First-principles data

Ta5W4(1 1 0) in I4/mmm, film thickness 20.5 Å by r2SCAN -> surface energy 2.91 J/m²
CaSnN2(11-20) in R-3m, film thickness 13.2 Å by PBEsol -> surface energy 1.78 J/m²
BiF3 in Cmcm, (110) surface, 13.7 Å film by HISS+SOC (remark: doubtful: it includes the strain energy of another functional's geometry) -> surface energy 0.13 J/m²
ScZrIn(1 0 0) in I4mm, film thickness 8.2 Å by MACE-MPA-0 (machine-learned potential) -> surface energy 1.39 J/m²
α-cristobalite germanium dioxide(1 0 1) in P41212, film thickness 12.3 Å by HISS (remark: doubtful: it includes the strain energy of another functional's geometry) -> surface energy 0.96 J/m²
CaLa2Ru(1 0 0) in C2/m, film thickness 18.8 Å by HSE12 (remark: doubtful: it includes the strain energy of another functional's geometry) -> surface energy 0.39 J/m²
BaCaNi4Ge2 in P-6m2, (11-20) surface, 6.1 Å film by r2SCAN -> surface energy 1.18 J/m²
Hf4InC2Sb in P-6m2, (11-20) surface, 8.3 Å film by PBEsol -> surface energy 2.16 J/m²